DFT results

## Si in Fd-3m, interstitial La at the perfect screw dislocation, Burgers vector 1/2⟨110⟩, line along ⟨110⟩, core structure: glide set, reconstructed with a double period, one defect per 15.4 Å of line
r²SCAN results
La nearest-neighbour distance at the dislocation core (q = +1): 3.02 Å
net atomic charge of La at the dislocation core from Löwdin population analysis, charge state +1: 0.62 e
separation between the most favourable binding site and the centre of the dislocation core in charge state +1: 0.7 Å
excess Voronoi volume, in the undecorated dislocation core, of the lowest-energy site for defect charge +1: 3.8 %